r2SCAN gives a Ga substitutional on Y in monoclinic YAl3N4 [Cm, monoclinic] (an ordered alloy) a nearest-neighbour Ga–N distance, charge state +2 of 1.87 Å, a distance of the Ga atom from the lattice site, charge +2 of 0.43 Å, a nearest-neighbour Ga–N distance, charge state +1 of 1.93 Å, a distance of the Ga atom from the lattice site, charge +1 of 0.15 Å, a nearest-neighbour Ga–N distance, charge state 0 of 1.92 Å and a distance of the Ga atom from the lattice site, charge 0 of 0.04 Å. r2SCAN predicts that a Ga substitutional on Si in alpha-silicon nitride (on the 6c site with 4 N neighbours at a mean 1.73 Å) (remark: this charge state isn't settled) has a nearest-neighbour Ga–N distance, charge state -3 of 1.85 Å and a distance of the Ga atom from the lattice site, charge -3 of 0.05 Å. DD-RSH-CAM gives a Ga substitutional on Al in monoclinic Al7BN8 [Cm, monoclinic] (an ordered alloy, on the 4b site with 4 N neighbours at a mean 1.90 Å) (remark: this charge state isn't settled) a nearest-neighbour Ga–N distance, charge state +3 of 1.81 Å, a distance of the Ga atom from the lattice site, charge +3 of 0.23 Å, a nearest-neighbour Ga–N distance, charge state +2 of 1.85 Å, a distance of the Ga atom from the lattice site, charge +2 of 0.17 Å, a nearest-neighbour Ga–N distance, charge state 0 of 1.90 Å and a distance of the Ga atom from the lattice site, charge 0 of 0.01 Å.